First-principles data

[r²SCAN] hexagonal AgCe3SiS7 in P63, T = 600 K: frequency below which heat is carried in 100 nm grains (50%) = 44 cm-1, frequency below which heat is carried in 100 nm grains (90%) = 96 cm-1
[r²SCAN+U] Ba3NiRu2O9 in P63/mmc, at 300 K: frequency below which heat is carried in 100 nm grains (50%) = 66 cm-1, frequency below which heat is carried in 100 nm grains (90%) = 208 cm-1